Within harmonic transition-state theory on RPBE//rev-vdW-DF2, Ru(C2H5)(CO)2* → Ru(CO)2* + C2H5* on Ru(10-15) is found to have a base-10 logarithm of the forward reaction rate constant in s⁻¹ at 200 °C of 13.0, a base-10 logarithm of the forward reaction rate constant in s⁻¹ at 300 °C of 13.1, a base-10 logarithm of the forward reaction rate constant in s⁻¹ at 400 °C of 13.1 and a log10 of the site-normalized backward rate constant in s⁻¹ at unit coverages, 300 °C of 9.1. Within harmonic transition-state theory on optB88-vdW//rev-vdW-DF2, the surface reaction HCl_ad → Cl_ad + H_ad on Mo(110) in the presence of 5.3 preadsorbed C per nm² (A = 1.12 nm²) (remark: the same calculation in rev-vdW-DF2 missed its lab check on clean surfaces' barriers; an adsorbed state may be short-lived; the layer has a lower arrangement that the search missed; the saddle is mainly another motion than the bond's breaking) is found to have a base-10 logarithm of the forward reaction rate constant in s⁻¹ at 200 °C of 12.5, a base-10 logarithm of the forward reaction rate constant in s⁻¹ at 300 °C of 12.5 and a base-10 logarithm of the forward reaction rate constant in s⁻¹ at 400 °C of 12.6.